When Ni(001) on N-ended TaN(0001) (tungsten carbide structure) is calculated with r2SCAN+rVV10, the work of separation is 4.19 J m⁻², the effective work of adhesion min(W$_{sep}$, 2γ_metal) is 4.19 J m⁻², the wetting angle θ is 63.9 deg and the interfacial separation is 1.60 Å.
We ran r2SCAN+rVV10 on R32 Ni3S2(10-11) on Fm-3m Ag(100) and found that its work of separation is 1.56 J m⁻², its shortest interatomic distance across the interface is 2.55 Å and its contact potential difference Φ(Ni$_{3}$S$_{2}$) − Φ(Ag) is 0.348 eV.
When tetragonal Rb$_{2}$HgO$_{2}$(001)/InSe(0001) [P6$_{3}$/mmc] is calculated with r2SCAN+rVV10, the work of separation is 0.200 J m⁻², the shortest interatomic distance across the interface is 3.50 Å and the dipole-induced potential shift at the interface is -1.26 eV.
We ran r2SCAN+rVV10 on cubic Mo(110)/cubic TmTl(110) and found that its work of separation is 3.29 J m⁻², its shortest interatomic distance across the interface is 2.90 Å and its contact potential difference Φ(Mo) − Φ(TmTl) is 0.782 eV.